{"compound": "monoclinic zinc iron selenide (ZnFe2Se4)", "space_group": "No. 12", "method": "hybrid DFT (HSE06)", "computed band gap [eV]": 0.00}
{"compound": "cubic copper tin molybdenum sulfide (Cu6SnMoS8)", "space_group": "No. 216", "system": "at 4 GPa", "method": "LC-ωPBE", "computed band gap [eV]": 6.39}
{"compound": "triclinic C4H8N2O2Se", "space_group": "No. 2", "method": "HSE06+D3", "computed band gap [eV]": 3.40}
{"compound": "monoclinic ordered Mg0.5Cd0.25Zn0.25S", "space_group": "No. 8", "system": "at 6 GPa", "method": "DFT (LDA)", "computed band gap [eV]": 2.14}
{"compound": "trigonal cadmium zinc oxide (CdZn5O6)", "space_group": "No. 156", "system": "on the lattice of CuZn5O6", "method": "PBEsol+D3", "remark": "doubtful: the gap is so narrow that the bands may be crossed or inverted", "computed band gap [eV]": 0.14}
{"compound": "tetragonal intermetallic HfVAg", "space_group": "No. 129", "method": "hybrid DFT (HSE06)", "computed band gap [eV]": 0.00}
{"compound": "tetragonal intermetallic Ti2Fe3Al", "space_group": "No. 123", "method": "MS2", "computed band gap [eV]": 0.00}
{"compound": "orthorhombic ordered Bi2Se0.5Te2.5", "space_group": "No. 44", "method": "hybrid DFT (HSE06)", "computed band gap [eV]": 0.00}
{"compound": "orthorhombic barium strontium hafnium sulfide (BaSrHfS4)", "space_group": "No. 65", "method": "hybrid DFT (HSE06)", "computed band gap [eV]": 1.51}
{"compound": "Cu4AgAl5", "space_group": "P4/mmm", "system": "+1.2% uniaxial strain along [110]", "method": "hybrid DFT (HSE06)", "computed band gap [eV]": 0.00}
{"compound": "tetragonal sodium cadmium silicide (NaCdSi)", "space_group": "No. 129", "system": "on the lattice of NaAlSi", "method": "DFT (r2SCAN)", "computed band gap [eV]": 0.00}
{"compound": "orthorhombic calcium copper oxide (CaCu2O3)", "space_group": "No. 59", "system": "+1.5% uniaxial strain along [100]", "method": "hybrid DFT (HSE06)", "computed band gap [eV]": 0.00}